| crystal | system | method | remark | change in adsorption energy from the clean surface (positive if weaker) [eV] |
|---|---|---|---|---|
| RuO$_{4}$ adsorbed on the Ru(0001) surface precovered with 5.9 × 10^14 O atoms/cm² | 1.02 nm² surface supercell | rev-vdW-DF2 | this method missed its lab check on clean surfaces; a bond is so stretched that an adsorbate may be little more than its pieces; an adsorbed state may be short-lived; a ligand has nearly left the adsorbed molecule; it may split as it lands | 1.24 |
| Mo(C$_{6}$H$_{6}$)(CO) adsorbed on the Mo(110) surface precovered with 8.0 × 10^14 O atoms/cm² | 1.12 nm² surface supercell | rev-vdW-DF2 | this method missed its lab check on clean surfaces; the layer rearranges into a higher form than its reference, and a lower one may exist; close to its periodic image, so may depend on the cell's size; it binds differently on the clean surface | 1.40 |
| HCO adsorbed on the Rh(111) surface precovered with 6.0 × 10^14 Cl atoms/cm² | 1.01 nm² surface supercell | RPBE//rev-vdW-DF2 | the same calculation in rev-vdW-DF2 missed its lab check on clean surfaces; an adsorbed state may be short-lived | 0.38 |